1. pristine Co(0001), reaction CoCp(CO)2 → Co(C5H5)(CO)* + CO* (CoCp(CO)2 = dicarbonyl(cyclopentadienyl)cobalt) at a full inhibitor layer of aniline (bound by aniline → C6H6N* + ½ H2; 2.0 per nm²), 1.47 nm² cell: r2SCAN+rVV10 (remark: not checked against measurements; the inhibitors move aside, over an unknown barrier) reaction energy with the products still adsorbed, referenced to the separated reactants -2.35 eV
2. clean TiN(100) surface, reaction 2 PC4H10O3* → PC4H10O2* + PC4H9O3* + HO* at a full inhibitor layer of butylphosphonic acid (bound by BuPO3H2 → PC4H10O3* + ½ H2; 5.6 per nm²), 1.78 nm² cell: r2SCAN+rVV10 (remark: this method missed its lab check on layers' densities and losses; other bonds change too; the products may lie far above their lowest places) ΔE_rxn to the adsorbed products 2.65 eV
3. uncovered WC(0001) terminated by W, reaction Ru(tmm)(CO)3 → C7H5O3Ru* + H* (by C-H scission; Ru(tmm)(CO)3 = tricarbonyl(trimethylenemethane)ruthenium), 0.88 nm² cell: RPBE//r2SCAN+rVV10 (remark: not checked against measurements) reaction energy with the products still adsorbed, referenced to the separated reactants -3.51 eV
4. native oxide of Co metal (wurtzite CoO(0001) model, 5.7 bridging OH groups per nm²), reaction O-H* + Hf(NMe2)4 → O-Hf(NMe2)3* + HNMe2 (Hf(NMe2)4 = tetrakis(dimethylamido)hafnium) at a full inhibitor layer of (dimethylamino)trimethylsilane (bound by SiMe3(NMe2) + H* → SiC3H9* + C2H7N; 2.8 per nm²), 1.40 nm² cell: HSE06-D3(BJ)//r2SCAN+rVV10 (remark: not checked against measurements; a product has no bond to the surface, and might desorb; a surface atom is drawn up, over an unknown barrier; its electronic state is in doubt) reaction energy with the products still adsorbed, referenced to the separated reactants 1.50 eV
5. Cl- and NH-capped β-Si3N4(0001) (6.0 and 6.0 sites/nm², respectively), reaction Cl* + Hf(NEtMe)4 → NEtMe* + HfCl(NEtMe)3 (Hf(NEtMe)4 = tetrakis(ethylmethylamido)hafnium), 1.50 nm² cell: r2SCAN+rVV10 (remark: not checked against measurements) reaction energy with the products still adsorbed, referenced to the separated reactants -1.52 eV, energy of the separated products relative to the separated reactants -0.88 eV, reaction energy for desorption of the gaseous product 0.64 eV
6. pristine Mo(110), reaction Si(NCO)4 → Si(NCO)3* + NCO* at a full inhibitor layer of butanethiol (bound by BuSH → C4H9S* + ½ H2; 5.9 per nm²), less one molecule per cell,, 1.54 nm² cell: optB88-vdW//r2SCAN+rVV10 (remark: not checked against measurements; the inhibitors move aside, over an unknown barrier) reaction energy with the products still adsorbed, referenced to the separated reactants -0.89 eV
7. pristine W(110), reaction Mo(cht)(CO)3 → Mo(cht)(CO)2* + CO* (Mo(cht)(CO)3 = tricarbonyl(cycloheptatriene)molybdenum) at a full inhibitor layer of pyridine (bound by pyridine → C5H4N* + ½ H2; 4.7 per nm²), 1.48 nm² cell: optB88-vdW//r2SCAN+rVV10 (remark: not checked against measurements; the inhibitors move aside, over an unknown barrier) reaction energy with the products still adsorbed, referenced to the separated reactants 0.17 eV
8. a-Al2O3 with an OH site density of 7.2 sites/nm², reaction O-[C8H11O2Si]* + MoCl5 → O-MoCl4* + [C8H11O2Si]Cl at a full inhibitor layer of trimethoxy(phenyl)silane (bound by SiPh(OMe)3 + H* → SiC8H11O2* + CH4O; 1.8 per nm²), 1.11 nm² cell: optB88-vdW//r2SCAN+rVV10 (remark: not checked against measurements; a product has no bond to the surface, and might desorb; one patch of a glass that a learned potential made; the slab has a lower form) reaction energy with the products still adsorbed, referenced to the separated reactants -1.21 eV
9. a-HfO2 with an OH site density of 6.7 sites/nm², reaction SiMe3(NEt2) → SiMe3* + NEt2* (with one of the surface's OH pulled off it and onto the Si, so that the unit has no bond to the surface; SiMe3(NEt2) = (diethylamino)trimethylsilane), 1.19 nm² cell: r2SCAN+rVV10 (remark: not checked against measurements; a product has no bond to the surface, and might desorb; one patch of a glass that a learned potential made) reaction energy with the products still adsorbed, referenced to the separated reactants -0.62 eV
10. dimerized Si(100)-(2×1) surface saturated with one Cl atom per dimer atom, reaction Cl* + Si3H8 → H* + SiH(SiH3)2Cl, 1.18 nm² cell: r2SCAN+rVV10 (remark: not checked against measurements) reaction energy with the products still adsorbed, referenced to the separated reactants -0.37 eV, energy of the separated products relative to the separated reactants 0.03 eV, reaction energy for desorption of the gaseous product 0.39 eV
11. bare Ge(100) in the p(2×2) buckled-dimer reconstruction, reaction Si3H8 → SiH2(SiH3)* + SiH3*, 1.28 nm² cell: HSE06-D3(BJ)//r2SCAN+rVV10 (remark: not checked against measurements) reaction energy with the products still adsorbed, referenced to the separated reactants -2.33 eV
12. amorphous SiO2 with 4.1 OH per nm², reaction [C6H5O]* + HfCl4 → Cl* + [C6H5O]HfCl3 at a full inhibitor layer of phenol (bound by phenol + OH* → C6H5O* + H2O; 4.1 per nm²), less one molecule per cell,, 1.45 nm² cell: r2SCAN+rVV10 (remark: not checked against measurements; one patch of a glass that a learned potential made; the slab has a lower form) reaction energy with the products still adsorbed, referenced to the separated reactants -0.14 eV, energy of the separated products relative to the separated reactants 0.64 eV